Calculated properties

CsErZnTe3 (Cmcm, no. 63)
functional: PBE
remark: 4f levels left out
calculated minimum direct band gap: 1.40 eV
experiment: band gap = 2.12 eV (orthorhombic, approximate)

BaGd2CuO5 (Pnma, no. 62)
functional: B3LYP
calculated minimum direct band gap: 3.67 eV

Cs2Hg3I8 (Cm, no. 8)
functional: HSEsol
calculated minimum direct band gap: 2.67 eV

MgS (F-43m, no. 216), structure from r2SCAN relaxation
functional: LC-ωPBE
calculated minimum direct band gap: 9.53 eV

CrP4 (C2/c)
functional: r²SCAN0
calculated minimum direct band gap: 2.12 eV

pyrite-type RuSe2, structure from r2SCAN relaxation
functional: DD-RSH-CAM with spin-orbit coupling
calculated minimum direct band gap: 1.27 eV

AlSb, lattice parameters and atomic positions from r2SCAN+rVV10
functional: an optimally tuned hybrid with spin-orbit coupling
calculated minimum direct band gap: 2.20 eV
experiment: smallest direct gap = 2.22 eV (zincblende, 298 K, electroreflectance)

LBO (LiB3O5) (Pna21), on the r2SCAN structure
functional: r²SCANh
calculated minimum direct band gap: 8.08 eV
experiment: band gap = 7.75 eV (298 K, direct)

wolframite InTaO4
functional: r²SCAN0
calculated minimum direct band gap: 6.78 eV

orthorhombic ZnSb (Pbca)
functional: r²SCAN+D4
calculated minimum direct band gap: 0.70 eV

monazite LaPO4, structure from r2SCAN relaxation
functional: PBEsol-1/2
calculated minimum direct band gap: 7.28 eV
experiment: band gap = 8.7 eV

K4Ge(P2S6)2 (C2/c)
functional: B3LYP
remark: it relaxed far from the starting structure
calculated minimum direct band gap: 3.76 eV

BaLa2In2S7 (Pbam, no. 55)
functional: r²SCAN0
calculated minimum direct band gap: 3.22 eV

Ba2HgS5 (Pnma, no. 62), lattice parameters and atomic positions from r2SCAN+rVV10
functional: HISS
calculated minimum direct band gap: 3.13 eV

Rb2Zn3(SeO3)4 (P21/c, no. 14), structure from r2SCAN relaxation
functional: HSE06
calculated minimum direct band gap: 5.67 eV

spinel Er2CdS4
functional: r²SCAN+D4
remark: 4f levels left out
calculated minimum direct band gap: 1.57 eV
experiment: optical gap = 1.8 eV (spinel, approximate, optical absorption)